DFT results

Within DFT-LDA, ZrIrAl (space group #189) is found to have a computed energy band gap of 0.00 eV.
BaSrGa2 (space group P-1) (P-1 order with 67% unlike pairs) was studied in DFT-LDA (remark: doubtful: it includes the strain energy of another functional's geometry), where its energy relative to the ordered Cmcm structure equals -3.183 meV/atom.
Within HSE, La₂Sc₃GaN₆ (space group #6) (on the lattice of Y2Sc3GaN6) is found to have a computed energy band gap of 0.79 eV.
TaS₂H (space group #160) was studied in HSE06+D3(BJ), where its electron band mass equals 0.58 m0.
Within GGA-PBEsol, Mg₄HgO₅ (space group #87) (remark: doubtful) is found to have a hole effective mass (harmonic mean over directions) of 1.824 m0.
Within optB88-vdW, NbSn₂S₃Se₃ (space group #146) (at 6 GPa) is found to have a computed energy band gap of 0.00 eV.
Within r²SCAN, Ru₂PdNi₃GeSi₂ (space group #38) (Amm2 order with 33% unlike pairs) is found to have a formation energy from the elements of -0.46 eV per atom.
Within AM05, Ag₃NO₄ (space group #215) is found to have a volume per atom of 13.0 A^3/atom.
Within HSE06+D3, Sn₂PtS₆ (space group #12) (-1.5% biaxial strain in the (001) plane, other dimensions held) is found to have a computed energy band gap of 2.26 eV.
Lu₄InGaN₂ (space group #187) was studied in MS0, where its formation energy from the elements equals -1.12 eV per atom.
Within GGA-PBEsol, GeSnSTe (space group #160) (+5.4% shear strain between [11-20] and [0001]) is found to have a strain energy Es of 8.867 meV/atom and a τ_shear of 2.155 GPa.
Co₂FeSi (space group #225) (+1.5% uniaxial strain along [111]) was studied in PET-OMat-S (machine-learned potential), where its strain energy Es equals 2.120 meV/atom and its uniaxial stress (+ tensile, − compressive) equals 4.030 GPa.
GaAlN₂ (space group #8) (-1.6% biaxial strain in the (001) plane) was studied in r²SCAN, where its lattice constant a equals 11.37 Å, its b-axis lattice constant equals 3.095 Å, its lattice parameter c equals 7.532 Å, its density ρ equals 4.848 g/cm^3, its average nearest-neighbor distance ⟨dNN⟩ equals 1.891 Å and its minimum distance from Al to its nearest neighbors equals 1.872 Å.
Al6N2P3As (space group P3m1) (-1% biaxial strain in the (0001) plane) was studied in SCAN+rVV10, where its volume per atom equals 16.8 A^3/atom.
Within r2SCAN+SOC, LiZnGe (space group #194) is found to have a formation energy from the elements of -0.20 eV per atom.
UMn₂ (space group #227) was studied in DFT-LDA, where its net spin moment equals 0.40 μ_B/atom.
Within r²SCAN, Ta4V (space group I4/m) is found to have a volume per atom of 17.2 A^3/atom.
Within GGA-PBEsol, Cu3AsSeS3 (space group Amm2) is found to have a density of states within about 0.4 eV of the Fermi energy of 0.327 states/eV per atom and an energy relative to the ordered Cm structure of 1.039 meV/atom.
Within PET-OMAD-S (machine-learned potential), CaAg2Se2 (space group P-3m1) is found to have a volume per atom of 22.2 A^3/atom.
MnNi₁₅ (space group #221) was studied in r²SCAN, where its formation energy from the elements equals 0.07 eV per atom.
PtAgF₆ (space group #148) (+1% uniaxial strain along [1-100]) was studied in DFT-LDA, where its density of states within about 0.2 eV of the Fermi energy equals 0.957 states/eV per atom.
Within HSE, Zn₂Si₂PSb₂As (space group #5) is found to have a minimum distance from Si to its nearest neighbors of 2.291 Å and a distance from silicon to the furthest atom in its first coordination sphere of 2.551 Å.
La2MnZnAs2S2 (space group P-4m2) (+1% biaxial strain in the (100) plane) was studied in HSEsol, where its net spin moment equals 0.00 μ_B/atom.
Fe₅Ir (space group #38) (+0.75% shear strain between [100] and [001]) was studied in HSEsol (remark: doubtful), where its largest local spin magnetic moment μ_spin equals 3.031 μ_B.
Within r2SCAN0, H₄MnAs₃NS₆ (space group #146) (+1.5% biaxial strain in the (0001) plane) is found to have a net spin moment of 0.33 μ_B/atom.
When CoPd (phase not stated) at ambient pressure is measured, the ordered moment is 2 μB (for Co, neutron diffraction). CoPd (space group #166) (at 6 GPa) was studied in PBEsol+SOC, where its density of states within about 0.2 eV of the Fermi energy equals 1.042 states/eV per atom, its largest local spin magnetic moment μ_spin equals 1.856 μ_B and its largest orbital moment magnitude on any atom equals 0.096 μ_B.
Within DFT-LDA, ZrTiMn2Co2 (space group P-4m2) (remark: doubtful: it includes the strain energy of another functional's geometry) is found to have a formation energy from the elements of -0.31 eV per atom.
Within GGA-PBEsol, VPt₂Al₄ (space group #166) (+1% uniaxial strain along [1-100]) (remark: not the ground state) is found to have a lattice parameter c of 20.46 Å, a density ρ of 8.473 g/cm^3, an average nearest-neighbor distance ⟨dNN⟩ of 2.546 Å, a minimum distance from Pt to its nearest neighbors of 2.527 Å, a distance from platinum to the furthest atom in its first coordination sphere of 2.980 Å and a mean transverse normal strain of -0.268 %.
H₆FeO₃F₃ (space group #160) was studied in r²SCAN (remark: not the ground state), where its photon energy at which the absorption coefficient reaches 10 μm⁻¹ equals 3.124 eV, its reflectance at 589 nm equals 5.245 %, its n(589 nm) equals 1.594, its Im(ñ) at 589 nm equals 0.000, its n(193 nm) equals 1.603 and its Im(ñ) at 193 nm equals 0.262.
Within PET-MAD-S 1.6+D3(BJ) (machine-learned potential), NaCd₂InS₄ (space group #121) (on the lattice of AgCd2InS4) is found to have a modulus of rigidity (Hill average) of 9.21 GPa, a Young's modulus E in the Hill approximation of 26.31 GPa, an elastic modulus C11 of 67.23 GPa, an elastic modulus C12 of 58.01 GPa, an elastic modulus C13 of 57.52 GPa and an elastic modulus C33 of 65.24 GPa.
Within GGA-PBEsol, RuCu₄Ni₄ (space group #139) is found to have a net spin moment of 0.37 μ_B/atom.
CaLa2CoO6 (space group R-3) was studied in GGA-PBEsol (remark: without LO-TO splitting), where its highest optical phonon frequency at Γ equals 667 1/cm.